DFT results

crystal  space group  functional  shear modulus [GPa]  Young's modulus [GPa]
monoclinic Mg7Mo2O10  #5  r2SCAN+U  70  179
monoclinic KCr3O8  #14  r2SCAN+U  24  59
orthorhombic Pd8As  #65  r2SCAN  53  144
tetragonal ordered Mg0.25Hg0.75Pt  #139  r2SCAN  45  124